anti-Ruddlesden–Popper Ca4As2O, (100)-plane biaxial strain: -0.75% / hybrid DFT (HSE06) / cell volume per atom: 22 Å³/atom
orthorhombic BS (Fmm2, no. 42), with the lattice vectors of BSe / hybrid DFT (HSE06) / calculated bandgap: 2.5 eV [measured: BS (rhombohedral (r-BS), R-3m): optical gap 3.1 eV (powder, absorption onset at 400 nm, p-type, UV-vis absorption)]
monoclinic In5Ga3As8 (Pm, no. 6) / optB88-vdW (remark: doubtful: it includes the strain energy of another functional's geometry) / ΔEf: -0.2 eV/atom
hexagonal SnTe (P63/mmc, no. 194), NiAs-type input structure / DFT (r2SCAN) / a: 4.399 Å / lattice parameter c: 7.869 Å / calculated density: 6.203 g/cc / mean distance to the closest neighbouring atom: 3.212 Å / smallest separation between any tin atom and another atom: 3.212 Å [measured: SnTe (Fm-3m): density 6.5 g/cm³]
orthorhombic Ba2HgSbBi (Cmc21, no. 36), (001)-plane biaxial strain: +0.75% / DFT (r2SCAN) / longest Ba bond length in the first coordination shell: 3.616 Å / strain perpendicular to the (001) plane: -1.034 %
monoclinic Ta2MoS5Se (Cm, no. 8), shear strain of +3% between the [100] and [010] directions / r²SCAN+D3(BJ) / DOS near EF (about ±0.2 eV): 0.584 states/eV per atom / energy difference ΔE with respect to the unstrained lattice: 3.865 meV/atom / shear stress σs: 2.180 GPa
monoclinic AlRh (C2/m, no. 12) / SevenNet-0 (machine-learned potential) / cell volume per atom: 15 Å³/atom
CsUTiTe5 (Pmma), +2.4% biaxial strain in the (001) plane / AM05 / net spin moment: 0.2 μB/atom
trigonal Ti2MoSe2Te4 (P3m1, no. 156) / r²SCAN-L / DOS near EF (about ±0.2 eV): 0.472 states/eV per atom
tetragonal Nb4Mo (I4/m, no. 87) / PET-OMat-S (machine-learned potential) (remark: without LO-TO splitting) / ω_max(Γ): 212 cm^-1
cubic Cs2SnF6 (Fm-3m, no. 225) / DFT-LDA / K0: 31 GPa
orthorhombic Nb2Co2GeTi (Pmc21, no. 26) / DFT (PBEsol) / cell volume per atom: 14 Å³/atom
monoclinic Ag2FeSiS4 (Pc, no. 7), ↑↓↑↓ spin order / AM05 / DOS near EF (about ±0.4 eV): 0.354 states/eV per atom / max. atomic spin moment ms: 3.218 μ_B / total energy with respect to the ferromagnetically initialised state: -4.401 meV per Fe atom
SmAg2Ge2 (I4/mmm), -1% biaxial strain in the (001) plane / mTASK / calculated bandgap: 0.0 eV
triclinic La2Fe2SiGe3 (P-1, no. 2) / PET-OMat-S (machine-learned potential) / GH: 47.92 GPa / Young's modulus E in the Hill approximation: 120.8 GPa / max. Γ phonon freq. (computed cell): 330.4 cm^-1 / energy relative to the ordered Pm structure: 62.54 meV/atom / ν_VRH: 0.260 / longitudinal wave speed cL in a polycrystal: 4.661 km s⁻¹
orthorhombic RuCu3Al8 (C222, no. 21), (010)-plane biaxial strain: +1.2% / DFT (PBEsol) (remark: doubtful) / energy difference ΔE with respect to the unstrained lattice: 2.160 meV/atom
cubic Ba2PtNiS6 (Fm-3m, no. 225) / PBEsol+DMFT / largest long-lived d-shell local moment in the paramagnetic state: 0.119 μ_B / instantaneous d-shell moment (maximum over sites): 1.059 μ_B / m*/m_band: 1.043
triclinic Fe4Sb5O13 (P-1, no. 2), with the lattice vectors of Fe4As5O13 / DFT (r2SCAN) / net spin moment: 0.9 μB/atom
Al2PAs (Pmn21), -2.4% uniaxial strain along [010] / DFT (PBEsol) / cell volume per atom: 21 Å³/atom
LuSbO4 (I41/amd), on the lattice of LuVO4 / DFT (r2SCAN) / K0: 224 GPa
tetragonal SrCoS2 (P4/nmm, no. 129) / PBEsol+DMFT / calculated bandgap: 0.0 eV
Rb2PdF3I (Amm2) / DFT (PBEsol) / electron band mass: 0.98 m_0
AlB2-type NbB2, (10-10)-plane biaxial strain: +1.2% / DFT-LDA / cell volume per atom: 9 Å³/atom
orthorhombic Hf3Rh (Cmcm, no. 63) / DFT (PBEsol) / DOS near EF (about ±0.2 eV): 0.932 states/eV per atom / GH: 34.28 GPa / Young's modulus E in the Hill approximation: 94.85 GPa / ν_VRH: 0.384 / longitudinal wave speed cL in a polycrystal: 3.633 km s⁻¹ / speed of sound (shear waves, polycrystal): 1.579 km s⁻¹